Simulation summary

crystal; space group; case; functional; remark; result
TiWCu2; P4/mmm; -; DFT (PBEsol); -; "average DOS within approximately ±0.2 eV of the Fermi level 1.027 states/eV per atom; Fermi velocity averaged over the Fermi surface 3.350 10⁵ m/s"
titanium disulfide; P-3m1, No. 164; (0001) biaxial strain, ε = +1.2%; LDA (VWN); doubtful; average DOS within approximately ±0.2 eV of the Fermi level 0.193 states/eV per atom
W2MoGeSi5; Fmm2, No. 42; (001) biaxial strain, ε = +0.8%; DFT-LDA; doubtful; average DOS within approximately ±0.2 eV of the Fermi level 0.092 states/eV per atom
Hf4CN3; Cmmm; +1% biaxial strain in the (100) plane; r2SCAN meta-GGA; -; "average DOS within approximately ±0.2 eV of the Fermi level 0.241 states/eV per atom; E(ε) − E(0) 4.160 meV atom⁻¹; average in-plane normal stress (+ tensile, − compressive) 5.657 GPa"
GaN; Fm-3m; on the lattice of ScN; DFT (PBEsol); doubtful; average DOS within approximately ±0.2 eV of the Fermi level 0.104 states/eV per atom
CrMnO4; Cmmm; -; LAK; -; "average DOS within approximately ±0.2 eV of the Fermi level 0.204 states/eV per atom; spin polarization near EF -99.97 %; maximum spin magnetic moment on a single atom 2.666 Bohr magnetons"
FeIr2Ni; P-6m2; -; DFT (PBE); -; "average DOS within approximately ±0.2 eV of the Fermi level 1.218 states/eV per atom; Fermi velocity averaged over the Fermi surface 2.913 10⁵ m/s; spin polarization near EF 38.16 %; maximum spin magnetic moment on a single atom 2.103 Bohr magnetons"
CoPdGe2; P21, No. 4; ε_biax = -3% in the (001) plane, all other strains zero; DFT (PBEsol); -; "average DOS within approximately ±0.2 eV of the Fermi level 0.506 states/eV per atom; E(ε) − E(0) 27.51 meV atom⁻¹; average in-plane normal stress (+ tensile, − compressive) -11.67 GPa"
ZrTi2PdSi4; Pm; +1.5% uniaxial strain along [010]; DFT (PBEsol); doubtful: the average over energy may be far from the value at the Fermi level itself, and can even change the other way; average DOS within approximately ±0.2 eV of the Fermi level 0.617 states/eV per atom
Au2CuIn; P4/mmm; +1% biaxial strain in the (001) plane; DFT (PBE); -; "average DOS within approximately ±0.2 eV of the Fermi level 0.297 states/eV per atom; Fermi velocity averaged over the Fermi surface 11.38 10⁵ m/s; E(ε) − E(0) 0.418 meV atom⁻¹; average in-plane normal stress (+ tensile, − compressive) 0.310 GPa"
TaNb2Te6; -; 2D form; DFT (PBEsol); -; average DOS within approximately ±0.2 eV of the Fermi level 0.674 states/eV per atom
Na2CrFeF6; C2/m, No. 12; (001) biaxial strain, ε = -2%; r2SCAN meta-GGA; -; "average DOS within approximately ±0.2 eV of the Fermi level 0.303 states/eV per atom; spin polarization near EF 1.71 %; maximum spin magnetic moment on a single atom 3.377 Bohr magnetons"